r2SCAN predicts that Nb2Mn3Ga (space group P6_3/mmc) has a net spin moment of 0.00 μB per atom.
r2SCAN predicts that Zn3Ti2N4 (space group Pmc21) has a net spin moment of 0.00 μB per atom.
r2SCAN predicts that FeSi3 (space group P4/nmm) (remark: the magnetic order is undecided) has a net spin moment of 0.00 μB per atom.
r2SCAN gives WFe2Zn (space group Fm-3m) a net spin moment of 0.00 μB per atom.
r²SCAN+U predicts that FeF3 (space group I4_1/amd) has a net spin moment of 0.00 μB per atom.
r2SCAN gives AuGaAl (space group R-3m) a net spin moment of 0.00 μB per atom.
r²SCAN+U gives MgPdV2O6 (space group P-1) a net spin moment of 0.00 μB per atom.
r2SCAN gives Hf2CuSi3 (space group P2_1/m) a net spin moment of 0.00 μB per atom.
r²SCAN+rVV10 predicts that MgTaSbO6 (space group Cmmm) has a net spin moment of 0.00 μB per atom.
r2SCAN gives ZnTaN2 (space group Pmma) a net spin moment of 0.00 μB per atom.
r²SCAN+rVV10 gives Zr2PON (space group Pnnm) a net spin moment of 0.00 μB per atom.
r²SCAN+U predicts that YCuO3 (space group Pnma) has a net spin moment of 0.00 μB per atom.